Simulation summary

We ran r2SCAN meta-GGA on NiPd2Pt2 (R-3m) and found that its plasma frequency ωp is 6.58 eV, its Fermi velocity vF (rms) is 5.40 ×10⁵ m/s, its ρλ is 7.30 ×10⁻¹⁶ Ω m², its smallest intraband plasma frequency is 4.03 eV, its largest principal plasma frequency is 7.53 eV and its product of bulk resistivity and mean free path (ρ0λ) along the optimal axis is 5.55 ×10⁻¹⁶ Ω m².